Simulation summary

W2N3 (space group Cm), neutral N vacancy by r²SCAN → change in total cell magnetization due to one vacancy 1.01 Bohr magnetons